Simulation summary

compound	space group	method	λ_dip (reflectance) [nm]	R_min at the reflectivity dip [%]
YScCo2Ge2	P-3m1	r2SCAN meta-GGA	480	36